Sn diffusion along the (10-11)[1-210] symmetric tilt grain boundary in hcp Ru / RPBE (remark: the same calculation in r2SCAN missed its lab check) / solute segregation energy from the preferred site in bulk ruthenium (negative for binding) -0.23 eV
B transport along the coincidence interface of Ru(0001) with TiN(111), Ti-terminated, 16:13 supercell match, relative rotation 13.9°, with the strain (0.3% and 0.3%) applied to TiN / RPBE (remark: the same calculation in r2SCAN missed its lab check; an idealized interface) / solute segregation energy from the preferred site in bulk ruthenium (negative for binding) -1.01 eV
W diffusion along the coincidence interface of Ru(0001) with Ti(0001), 16:13 lattice match, 13.9° rotation, strains of 2.2% and 2.2% in Ti / r²SCAN (remark: this method missed its lab check; an idealized interface; metastable, as the host can rebuild around the defect) / solute segregation energy from the preferred site in bulk ruthenium (negative for binding) -0.12 eV